Calculated properties

r²SCAN gives silver diphosphide (AgP2) in P21/c an electronic contribution to the dielectric constant from r2SCAN of 12.43.
r²SCAN predicts that dicalcium diborate (Ca2B2O5) in P21/c has an electronic contribution to the dielectric constant from r2SCAN of 2.80.
r²SCAN gives K3BP2 in Immm an electronic contribution to the dielectric constant from r2SCAN of 4.02.
r²SCAN gives NaReO4 in I41/a an electronic contribution to the dielectric constant from r2SCAN of 2.93.
r²SCAN predicts that SrBeO2 in Cmce has an electronic contribution to the dielectric constant from r2SCAN of 3.37.
r²SCAN predicts that demicheleite-(Cl) (bismuth sulfide chloride) has an electronic contribution to the dielectric constant from r2SCAN of 6.71.
r²SCAN predicts that NaLiS in P4/nmm has an electronic contribution to the dielectric constant from r2SCAN of 3.61.
r²SCAN gives LiBrF2 in C2/m an electronic contribution to the dielectric constant from r2SCAN of 3.03.